First-principles data

Zr₆PtSn in Pm3̄, no. 200; r2SCAN meta-GGA; zirconium electric field gradient (Vzz): 11.2 ×10²¹ V/m²; quadrupole asymmetry parameter for zirconium: 0.68; modulus of the zirconium nuclear quadrupole coupling e²Qq/h: 47.8 MHz; highest ν_NQR(Zr): 13.4 MHz; platinum electric field gradient (Vzz): 0.00 ×10²¹ V/m²; tin electric field gradient (Vzz): 0.00 ×10²¹ V/m²